Relaxed structures from a DFT study of Ge on Si's site at the Si core of the Frank partial of vacancy type in SiC (P63mc)

They can include metastable forms and reference structures, such as a clean host or a free molecule. Learned potentials proposed many of the starting structures, and made any amorphous part.

The defect in the dipole's cell (C360GeSi359, charge +2), relaxed in r2SCAN:
720
Lattice="15.9459 -19.0004 0.0069 16.0182 19.0004 0.1043 0 0 12.3107" pbc="T T T"
C 15.932 -9.075 0.032
Si 19.47 -8.439 0.048
C 14.194 -6.489 0.05
C 21.249 -8.999 0.052
Si 24.796 -8.049 0.065
C 19.478 -6.549 0.069
Si 15.979 -5.932 0.066
Si 21.232 -5.875 0.072
C 16.029 -4.061 0.1
C 21.25 -4.004 0.089
C 10.71 -3.707 0.066
Si 17.79 -3.443 0.102
Si 12.548 -3.337 0.1
C 17.871 -1.567 0.135
Si 16.128 -0.938 0.149
Si 21.356 -0.925 0.135
C 8.989 2.862 0.119
C 19.487 3.426 0.144
Si 21.236 4.008 0.128
Si 16.023 4.06 0.143
C 10.688 5.601 0.115
Si 7.116 5.743 0.067
C 16.007 5.931 0.119
C 21.271 5.862 0.102
Si 12.454 6.372 0.117
Si 17.762 6.579 0.109
C 7.124 7.651 0.065
C 12.467 8.25 0.096
C 17.766 8.468 0.09
Si 10.657 8.675 0.087
Si 15.987 9.081 0.09
C 10.661 10.558 0.067
C 12.694 -1.511 0.18
Si 10.981 -0.871 0.232
C 16.121 0.928 0.175
Si 14.383 1.55 0.197
Si 19.524 1.557 0.191
C 14.291 3.409 0.157
Si 10.732 3.743 0.152
C 11.047 0.917 0.29
C 21.263 0.912 0.266
Si 9.225 1.023 0.397
Si 6.356 0.232 1.225
C 4.492 -0.356 1.349
C 25.265 0.419 1.325
C 7.998 -3.315 1.408
C 2.626 -2.9 1.45
Si 4.457 -2.303 1.421
Si 0.79 0.325 1.435
C 16.779 -16.753 1.476
C 18.614 -14.201 1.523
C 13.228 -14.038 1.507
Si 15.031 -13.487 1.517
Si 20.405 -13.52 1.549
C 15.038 -11.571 1.545
C 9.728 -11.093 1.522
Si 13.285 -10.82 1.539
C 7.942 -8.382 1.505
Si 11.512 -8.145 1.541
C 6.163 -5.67 1.479
Si 7.969 -5.219 1.464
Si 24.235 -1.137 1.534
Si 27.179 0.53 1.489
C 6.348 2.284 1.481
Si 2.665 2.878 1.473
C 20.398 -11.59 1.575
Si 18.605 -10.999 1.563
C 18.595 -9.098 1.581
C 13.263 -8.93 1.557
C 23.922 -8.751 1.602
Si 16.827 -8.459 1.577
Si 22.115 -8.313 1.596
C 16.841 -6.569 1.602
C 22.114 -6.442 1.609
C 11.518 -6.265 1.558
Si 18.606 -5.943 1.611
Si 13.337 -5.833 1.591
Si 23.862 -5.724 1.602
C 18.643 -4.066 1.636
C 13.398 -3.983 1.635
C 23.84 -3.9 1.6
Si 15.18 -3.42 1.645
Si 20.39 -3.417 1.633
Si 9.817 -3.01 1.609
Si 25.499 -3.001 1.595
C 29.105 -2.934 1.579
C 30.882 -0.307 1.553
C 27.357 2.52 1.577
Si 29.187 3.028 1.583
Si 8.038 3.305 1.632
Si 23.873 3.833 1.576
C 8.028 5.215 1.619
C 23.925 5.665 1.591
Si 25.753 6.016 1.605
Si 9.775 6.093 1.646
Si 20.404 6.526 1.634
C 9.795 7.977 1.629
Si 7.979 8.368 1.607
C 15.122 8.422 1.634
C 20.414 8.4 1.621
Si 23.992 8.733 1.612
Si 13.326 8.938 1.631
Si 18.65 9.086 1.625
C 13.317 10.838 1.61
C 18.639 10.981 1.608
Si 11.509 11.29 1.604
Si 22.2 11.423 1.604
Si 16.855 11.636 1.606
C 11.494 13.208 1.594
C 16.839 13.557 1.588
Si 13.216 14.081 1.588
Si 18.637 14.177 1.58
Si 14.97 16.752 1.565
C 15.28 -1.554 1.689
C 20.483 -1.551 1.665
Si 13.549 -0.917 1.718
Si 18.72 -0.948 1.675
C 13.571 0.925 1.75
C 18.673 0.922 1.712
Si 16.935 1.565 1.711
C 11.679 3.319 1.703
C 16.888 3.44 1.686
C 22.082 3.377 1.673
Si 13.406 3.989 1.692
Si 18.623 4.069 1.671
C 13.37 5.839 1.661
C 18.636 5.938 1.652
Si 15.12 6.538 1.655
C 9.952 -1.18 1.8
Si 11.828 1.505 1.804
Si 22.11 1.543 1.815
C 8.766 -0.069 2.045
C 7.283 -0.558 2.611
Ge 24.389 1.288 2.822
Si 7.18 -2.507 2.902
Si 3.567 0.306 2.921
C 14.033 -16.692 3.015
Si 15.876 -16.096 3.02
Si 12.383 -13.29 3.048
Si 8.845 -7.843 3.043
C 8.831 -5.947 3.021
Si 5.311 -4.942 3.01
C 5.345 -3.001 2.971
C 1.716 -0.324 2.961
C 3.585 2.237 3.003
Si 5.405 2.907 3.028
C 15.908 -14.173 3.052
Si 17.712 -13.556 3.065
C 17.713 -11.638 3.095
C 12.38 -11.382 3.074
Si 15.94 -10.97 3.089
Si 21.262 -10.889 3.122
Si 10.635 -10.565 3.064
C 15.932 -9.075 3.11
C 21.249 -8.999 3.13
C 10.597 -8.677 3.075
Si 14.176 -8.367 3.103
Si 19.47 -8.439 3.126
Si 24.796 -8.05 3.142
C 14.194 -6.489 3.128
C 19.478 -6.549 3.147
C 24.797 -6.176 3.141
Si 15.979 -5.933 3.144
Si 21.232 -5.875 3.15
Si 10.66 -5.57 3.096
Si 26.519 -5.285 3.139
C 10.709 -3.707 3.144
Si 22.987 -3.331 3.135
C 26.489 -3.349 3.134
Si 28.15 -2.35 3.113
C 23.149 -1.42 3.114
C 28.015 -0.273 3.065
Si 29.961 0.36 3.091
C 24.698 3.16 3.103
Si 26.544 3.341 3.112
C 5.381 4.87 3.081
C 26.6 5.255 3.143
Si 7.116 5.743 3.145
Si 23.07 6.34 3.145
C 7.124 7.651 3.143
C 10.661 10.558 3.145
C 21.302 10.851 3.146
C 15.972 10.982 3.149
Si 14.172 11.549 3.145
Si 19.535 11.592 3.143
C 14.145 13.492 3.128
C 19.527 13.51 3.123
Si 15.928 14.187 3.123
C 15.9 16.117 3.104
Si 17.728 16.751 3.09
C 16.03 -4.06 3.178
C 21.249 -4.002 3.167
Si 17.791 -3.443 3.182
Si 12.548 -3.337 3.178
C 17.875 -1.564 3.218
Si 16.129 -0.938 3.23
Si 21.344 -0.948 3.204
Si 19.461 1.563 3.248
C 8.989 2.862 3.197
C 14.293 3.409 3.236
C 19.479 3.428 3.217
Si 10.732 3.743 3.23
Si 21.221 4.029 3.179
Si 16.024 4.06 3.223
C 10.688 5.602 3.193
C 16.009 5.931 3.198
C 21.268 5.868 3.179
Si 12.454 6.372 3.195
Si 17.763 6.579 3.188
C 23.074 8.207 3.152
C 12.466 8.25 3.174
C 17.766 8.467 3.168
Si 10.657 8.675 3.165
Si 21.318 8.966 3.158
Si 15.987 9.08 3.168
C 12.693 -1.511 3.259
Si 10.981 -0.871 3.31
C 16.128 0.93 3.261
C 21.209 0.9 3.294
Si 14.385 1.55 3.28
C 11.046 0.917 3.369
Si 9.224 1.023 3.475
Si 6.356 0.232 4.302
C 4.491 -0.356 4.426
Si 7.969 -5.22 4.542
C 7.998 -3.315 4.485
C 2.626 -2.9 4.527
Si 4.457 -2.303 4.499
Si 0.793 0.325 4.509
C 25.123 0.48 4.547
C 16.78 -16.753 4.553
C 18.615 -14.201 4.6
C 13.225 -14.041 4.585
Si 15.031 -13.488 4.596
Si 20.405 -13.52 4.627
C 15.036 -11.572 4.623
C 9.722 -11.103 4.6
Si 18.606 -10.998 4.641
Si 13.283 -10.823 4.617
C 13.262 -8.933 4.636
C 7.942 -8.383 4.582
Si 11.512 -8.145 4.619
C 11.518 -6.265 4.636
C 6.163 -5.671 4.557
C 30.888 -0.307 4.625
Si 27.203 0.544 4.595
C 6.348 2.284 4.558
Si 2.666 2.878 4.55
Si 14.972 16.751 4.64
C 20.398 -11.59 4.653
C 18.595 -9.098 4.659
C 23.922 -8.751 4.68
Si 16.827 -8.459 4.655
Si 22.115 -8.312 4.674
C 16.842 -6.569 4.68
C 22.115 -6.44 4.687
Si 18.607 -5.943 4.689
Si 13.337 -5.833 4.669
Si 23.863 -5.722 4.679
C 18.646 -4.065 4.715
C 13.398 -3.983 4.713
C 23.841 -3.895 4.678
Si 15.18 -3.42 4.723
Si 20.394 -3.417 4.715
Si 9.816 -3.01 4.686
Si 25.499 -2.993 4.674
C 29.106 -2.936 4.653
Si 24.195 -1.144 4.65
C 27.35 2.519 4.655
Si 29.195 3.028 4.663
Si 8.038 3.305 4.71
C 22.068 3.372 4.739
Si 23.872 3.792 4.654
C 8.027 5.215 4.696
C 23.918 5.632 4.685
C 13.371 5.839 4.739
C 18.639 5.937 4.732
Si 25.744 6.005 4.68
Si 9.774 6.093 4.724
Si 15.12 6.538 4.733
Si 20.406 6.523 4.72
C 9.794 7.977 4.706
Si 7.979 8.368 4.684
C 15.122 8.422 4.712
C 20.415 8.397 4.701
Si 23.991 8.733 4.691
Si 13.326 8.938 4.709
Si 18.65 9.085 4.703
C 13.318 10.838 4.688
C 18.639 10.98 4.686
Si 11.509 11.289 4.682
Si 22.2 11.423 4.682
Si 16.855 11.635 4.684
C 11.494 13.207 4.671
C 16.839 13.557 4.665
Si 13.217 14.079 4.664
Si 18.637 14.176 4.658
C 15.279 -1.554 4.768
C 20.494 -1.545 4.751
Si 13.549 -0.917 4.796
Si 18.727 -0.948 4.761
C 13.571 0.925 4.829
C 18.701 0.929 4.812
Si 16.946 1.565 4.802
Si 21.804 1.617 4.815
C 11.68 3.319 4.781
C 16.895 3.439 4.767
Si 13.407 3.989 4.771
Si 18.629 4.07 4.757
C 9.951 -1.18 4.878
Si 11.828 1.505 4.883
C 8.766 -0.069 5.123
C 7.283 -0.558 5.689
C 5.345 -3.001 6.048
Si 7.18 -2.507 5.979
C 1.717 -0.324 6.037
Si 3.568 0.307 5.998
C 14.04 -16.691 6.093
Si 15.88 -16.095 6.098
C 15.911 -14.173 6.129
Si 17.714 -13.556 6.143
Si 12.381 -13.302 6.129
Si 10.632 -10.566 6.142
Si 8.844 -7.844 6.121
C 8.831 -5.947 6.099
Si 5.311 -4.942 6.088
C 28.059 -0.269 6.143
Si 24.809 1.279 6.132
C 3.585 2.237 6.08
Si 5.405 2.907 6.106
C 17.714 -11.638 6.173
C 12.372 -11.392 6.151
Si 15.941 -10.969 6.167
Si 21.262 -10.889 6.2
C 15.933 -9.075 6.187
C 21.25 -8.999 6.208
C 10.596 -8.679 6.151
Si 14.176 -8.367 6.18
Si 19.471 -8.439 6.204
Si 24.796 -8.05 6.22
C 14.194 -6.489 6.205
C 19.479 -6.548 6.225
C 24.797 -6.174 6.218
Si 15.98 -5.932 6.222
Si 21.233 -5.876 6.229
Si 10.659 -5.57 6.174
Si 26.521 -5.284 6.215
C 21.254 -4.003 6.247
C 10.709 -3.707 6.222
Si 22.994 -3.341 6.224
C 26.493 -3.344 6.209
Si 28.162 -2.351 6.189
C 23.163 -1.435 6.213
Si 29.978 0.359 6.164
C 24.643 3.059 6.211
Si 26.578 3.331 6.213
C 5.381 4.87 6.159
C 26.58 5.234 6.224
Si 7.116 5.743 6.222
Si 23.072 6.342 6.23
C 7.124 7.651 6.221
C 23.074 8.208 6.229
C 17.766 8.466 6.246
Si 10.657 8.675 6.243
Si 21.318 8.967 6.236
Si 15.987 9.08 6.246
C 10.661 10.559 6.223
C 21.302 10.852 6.223
C 15.972 10.982 6.227
Si 14.172 11.549 6.223
Si 19.535 11.592 6.221
C 14.146 13.492 6.205
C 19.526 13.51 6.201
Si 15.928 14.187 6.201
C 15.901 16.117 6.18
Si 17.728 16.751 6.167
C 16.031 -4.06 6.256
Si 17.792 -3.443 6.26
Si 12.547 -3.337 6.256
C 17.876 -1.565 6.295
C 12.693 -1.512 6.337
Si 16.13 -0.94 6.308
Si 21.377 -0.949 6.288
C 16.131 0.928 6.34
C 8.989 2.862 6.275
C 14.295 3.409 6.314
C 19.496 3.428 6.301
Si 10.732 3.743 6.308
Si 21.24 4.017 6.322
Si 16.027 4.06 6.303
C 10.687 5.602 6.271
C 16.009 5.931 6.275
C 21.276 5.859 6.26
Si 12.454 6.372 6.273
Si 17.763 6.579 6.269
C 12.466 8.251 6.252
Si 10.98 -0.871 6.388
C 11.045 0.916 6.446
C 21.395 0.909 6.404
Si 14.387 1.55 6.358
Si 19.528 1.571 6.354
Si 9.223 1.023 6.553
Si 6.356 0.232 7.38
C 4.491 -0.356 7.504
C 16.782 -16.752 7.631
C 6.163 -5.67 7.634
Si 7.968 -5.219 7.619
C 7.997 -3.315 7.563
C 2.626 -2.9 7.604
Si 4.457 -2.303 7.576
Si 0.796 0.325 7.588
C 25.351 0.418 7.627
C 6.348 2.285 7.636
Si 2.667 2.879 7.628
C 18.615 -14.2 7.678
C 13.23 -14.038 7.663
Si 15.034 -13.485 7.673
Si 20.406 -13.52 7.705
C 15.037 -11.57 7.7
C 20.398 -11.59 7.73
C 9.727 -11.098 7.679
Si 18.606 -10.998 7.718
Si 13.283 -10.823 7.695
C 18.596 -9.097 7.737
C 13.262 -8.933 7.71
Si 16.828 -8.459 7.733
C 7.943 -8.382 7.66
Si 11.512 -8.146 7.696
C 11.518 -6.265 7.712
Si 13.337 -5.833 7.746
C 29.111 -2.937 7.731
Si 24.242 -1.136 7.723
C 30.895 -0.306 7.705
Si 27.268 0.515 7.7
C 27.375 2.518 7.74
Si 29.204 3.032 7.746
C 11.495 13.209 7.748
C 16.839 13.557 7.743
Si 13.218 14.079 7.742
Si 18.637 14.177 7.735
Si 14.976 16.752 7.718
C 23.922 -8.751 7.758
Si 22.116 -8.312 7.752
C 16.843 -6.568 7.758
C 22.116 -6.44 7.765
Si 18.608 -5.941 7.767
Si 23.866 -5.725 7.76
C 18.648 -4.063 7.792
C 13.397 -3.984 7.79
C 23.849 -3.9 7.76
Si 15.18 -3.421 7.8
Si 20.397 -3.41 7.792
Si 9.816 -3.01 7.764
Si 25.508 -3.001 7.755
C 15.279 -1.555 7.845
C 20.501 -1.538 7.823
Si 18.736 -0.949 7.835
Si 8.037 3.305 7.788
C 16.899 3.438 7.842
C 22.09 3.364 7.847
Si 23.867 3.818 7.782
Si 13.407 3.989 7.848
Si 18.634 4.066 7.845
C 8.027 5.216 7.774
C 23.929 5.651 7.758
C 13.37 5.839 7.816
C 18.64 5.935 7.809
Si 25.749 6.012 7.775
Si 9.774 6.093 7.801
Si 15.12 6.538 7.811
Si 20.408 6.521 7.802
C 9.795 7.977 7.784
Si 7.979 8.368 7.762
C 15.121 8.422 7.789
C 20.416 8.396 7.778
Si 23.992 8.733 7.77
Si 13.326 8.938 7.787
Si 18.65 9.084 7.781
C 13.318 10.839 7.766
C 18.639 10.98 7.763
Si 11.509 11.29 7.76
Si 22.2 11.423 7.76
Si 16.855 11.635 7.762
Si 13.549 -0.918 7.873
C 13.571 0.924 7.905
C 18.73 0.923 7.881
Si 16.965 1.565 7.869
C 11.68 3.319 7.858
C 9.95 -1.18 7.956
Si 11.828 1.505 7.96
Si 22.209 1.528 8.037
C 8.765 -0.069 8.2
C 7.282 -0.558 8.767
C 5.344 -3 9.126
Si 7.18 -2.507 9.057
C 1.718 -0.324 9.117
Si 3.568 0.307 9.077
Si 24.504 1.274 9.06
C 14.045 -16.691 9.173
Si 15.88 -16.095 9.177
C 15.911 -14.172 9.207
Si 17.714 -13.555 9.221
Si 12.384 -13.292 9.208
C 17.714 -11.637 9.25
C 12.38 -11.384 9.23
Si 15.941 -10.969 9.245
Si 10.636 -10.563 9.221
C 10.597 -8.676 9.228
Si 8.845 -7.842 9.198
C 8.831 -5.946 9.176
Si 5.311 -4.942 9.165
C 28.095 -0.275 9.235
C 3.585 2.238 9.159
Si 5.405 2.908 9.184
C 5.381 4.87 9.236
Si 17.729 16.752 9.246
Si 21.262 -10.889 9.278
C 15.933 -9.074 9.264
C 21.25 -8.999 9.285
Si 14.176 -8.367 9.257
Si 19.471 -8.438 9.282
Si 24.797 -8.05 9.299
C 14.194 -6.489 9.282
C 19.48 -6.547 9.303
C 24.8 -6.176 9.297
Si 15.98 -5.932 9.299
Si 21.234 -5.872 9.306
Si 10.66 -5.57 9.251
Si 26.523 -5.281 9.296
C 16.031 -4.06 9.333
C 21.254 -3.999 9.323
C 10.709 -3.707 9.299
Si 17.792 -3.442 9.337
Si 12.547 -3.337 9.333
Si 22.993 -3.327 9.297
C 26.498 -3.343 9.292
Si 28.17 -2.348 9.271
C 23.164 -1.418 9.276
Si 29.985 0.356 9.251
C 24.704 3.095 9.277
Si 26.555 3.334 9.292
C 26.6 5.249 9.301
C 10.687 5.602 9.348
Si 7.116 5.743 9.3
C 21.273 5.857 9.339
Si 23.069 6.343 9.307
Si 17.763 6.578 9.346
C 7.124 7.651 9.298
C 23.074 8.211 9.306
C 12.466 8.25 9.329
C 17.766 8.467 9.323
Si 10.657 8.675 9.32
Si 21.318 8.967 9.314
Si 15.987 9.08 9.323
C 10.662 10.558 9.301
C 21.302 10.852 9.301
C 15.972 10.982 9.304
Si 14.172 11.549 9.301
Si 19.535 11.593 9.299
C 14.146 13.492 9.284
C 19.526 13.51 9.278
Si 15.928 14.187 9.279
C 15.902 16.118 9.259
C 17.878 -1.564 9.369
C 12.692 -1.512 9.413
Si 16.133 -0.939 9.383
Si 21.364 -0.919 9.374
C 16.138 0.928 9.408
Si 14.392 1.55 9.43
Si 19.548 1.557 9.441
C 8.989 2.862 9.352
C 14.295 3.408 9.39
C 19.491 3.424 9.381
Si 10.732 3.743 9.385
Si 21.239 4.003 9.383
Si 16.027 4.059 9.38
C 16.009 5.93 9.352
Si 12.454 6.372 9.35
Si 10.98 -0.872 9.465
C 11.044 0.916 9.523
C 21.285 0.916 9.505
Si 9.223 1.023 9.63
Si 6.355 0.232 10.458
C 7.998 -3.315 10.641
C 4.491 -0.356 10.582
C 25.273 0.45 10.612
C 16.782 -16.752 10.71
C 13.231 -14.037 10.74
C 7.943 -8.38 10.737
C 6.163 -5.669 10.712
Si 7.969 -5.219 10.697
C 2.626 -2.899 10.683
Si 4.456 -2.303 10.655
Si 0.796 0.325 10.668
Si 27.205 0.529 10.741
C 6.348 2.285 10.714
Si 2.666 2.879 10.706
C 18.615 -14.2 10.756
Si 15.033 -13.486 10.751
Si 20.405 -13.52 10.782
C 15.039 -11.57 10.778
C 20.398 -11.59 10.808
C 9.727 -11.095 10.756
Si 18.606 -10.998 10.796
Si 13.285 -10.82 10.773
C 18.595 -9.098 10.814
C 13.263 -8.93 10.789
C 23.922 -8.752 10.835
Si 16.827 -8.459 10.81
Si 22.116 -8.312 10.829
Si 11.512 -8.144 10.774
C 16.842 -6.569 10.835
C 22.116 -6.44 10.842
C 11.518 -6.264 10.79
Si 18.607 -5.942 10.844
Si 13.337 -5.832 10.824
Si 23.865 -5.721 10.836
C 23.846 -3.896 10.834
Si 9.816 -3.01 10.842
Si 25.502 -2.989 10.832
C 29.113 -2.938 10.812
Si 24.235 -1.117 10.79
C 30.901 -0.306 10.788
C 27.367 2.521 10.813
Si 29.194 3.03 10.821
Si 23.875 3.811 10.831
C 23.93 5.652 10.832
Si 25.753 6.013 10.844
Si 7.979 8.368 10.84
Si 23.993 8.736 10.846
C 13.318 10.838 10.843
C 18.639 10.98 10.841
Si 11.509 11.29 10.838
Si 22.2 11.424 10.837
Si 16.855 11.636 10.839
C 11.496 13.207 10.827
C 16.839 13.557 10.821
Si 13.218 14.08 10.821
Si 18.637 14.177 10.813
Si 14.976 16.753 10.798
C 18.646 -4.065 10.869
C 13.398 -3.983 10.868
Si 15.18 -3.42 10.877
Si 20.393 -3.411 10.869
C 15.279 -1.555 10.919
C 20.492 -1.545 10.902
Si 13.549 -0.917 10.949
Si 18.73 -0.942 10.912
Si 16.955 1.564 10.949
Si 8.038 3.305 10.865
C 11.679 3.319 10.935
C 16.893 3.439 10.92
C 22.09 3.363 10.917
Si 13.406 3.989 10.924
Si 18.631 4.064 10.914
C 8.027 5.215 10.852
C 13.37 5.839 10.893
C 18.637 5.936 10.886
Si 9.774 6.093 10.879
Si 15.12 6.538 10.887
Si 20.406 6.522 10.874
C 9.795 7.977 10.862
C 15.122 8.422 10.866
C 20.414 8.398 10.855
Si 13.326 8.938 10.864
Si 18.65 9.085 10.858
C 9.951 -1.18 11.033
C 13.572 0.925 10.978
C 18.697 0.926 10.959
Si 11.829 1.505 11.035
Si 22.171 1.518 11.088
C 8.766 -0.069 11.278
C 7.283 -0.558 11.844
Si 7.18 -2.507 12.135
Si 24.485 1.271 12.075
C 14.039 -16.692 12.249
Si 5.311 -4.942 12.243
C 5.345 -3 12.204
C 1.716 -0.324 12.197
Si 3.567 0.307 12.156
C 3.585 2.237 12.237
Si 15.876 -16.096 12.254
C 15.911 -14.173 12.285
Si 17.713 -13.556 12.298
Si 12.382 -13.294 12.283
C 17.714 -11.638 12.328
C 12.38 -11.383 12.307
Si 15.941 -10.969 12.322
Si 10.637 -10.562 12.297
C 10.597 -8.675 12.306
Si 14.176 -8.366 12.335
Si 8.845 -7.843 12.276
C 8.831 -5.946 12.254
Si 10.66 -5.569 12.329
Si 28.16 -2.342 12.345
C 23.15 -1.429 12.347
C 28.064 -0.271 12.296
Si 29.966 0.356 12.32
Si 5.404 2.907 12.262
C 24.692 3.091 12.346
C 5.381 4.87 12.314
C 15.901 16.118 12.339
Si 17.728 16.751 12.325
Si 21.262 -10.889 12.355
C 24.798 -6.175 12.374
Si 26.522 -5.282 12.371
Si 22.987 -3.33 12.369
C 26.495 -3.347 12.367
Si 26.544 3.33 12.358
C 26.596 5.248 12.377
Si 23.068 6.349 12.375
C 23.072 8.215 12.382
Si 21.317 8.969 12.389
C 21.301 10.854 12.378
C 15.972 10.982 12.382
Si 14.172 11.549 12.379
Si 19.535 11.593 12.376
C 14.146 13.492 12.363
C 19.526 13.511 12.356
Si 15.928 14.187 12.357
